DFT results

| Crystal | Space group | Case | Method | Result |
|---|---|---|---|---|
| diplatinum silicide (Pt$_{2}$Si) | P6$_{3}$/mmc, No. 194 | - | AM05 | density of states within about 0.2 eV of the Fermi level 0.422 states/eV per atom |
| MoCo$_{2}$NiSi$_{5}$ | Cm, No. 8 | +1% strain along the [001] axis, no transverse cell relaxation | r2SCAN | mean distance to the nearest neighbour 2.322 Å; shortest distance from Ni to its first shell of neighbours 2.314 Å; longest distance from Ni to its first shell of neighbours 2.415 Å |
| ordered Zn$_{0.375}$Hg$_{0.625}$Se$_{0.5}$Te$_{0.5}$ | P3m1, No. 156 | Cm ordering, 50% unlike pairs | PBEsol | volume 29.2 Å³ per atom |
| Ti6AlSnC2 | Fm-3m | - | SOGGA | density of states within about 0.2 eV of the Fermi level 0.685 states/eV per atom |